Simulation summary

Compound & Space group & Case & Functional & Remark & PL band width W(300 K) for electron capture by the 0 state [eV] \\
\hline
tellurium dioxide & C2/c & Sn$_{\mathrm{Te}}$ & r²SCAN+rVV10 with HSE06 band edges & further charges may be stable & 0.67 \\